{"formula": "Ru(acac)2(CO)2 adsorbed on Ru(10-15) precovered with 5.9 CO per nm²", "case": "1.69 nm² cell, acac: acetylacetonate", "xc": "rev-vdW-DF2", "longest Ru-C bond length within the adsorbate [Å]": 2.24}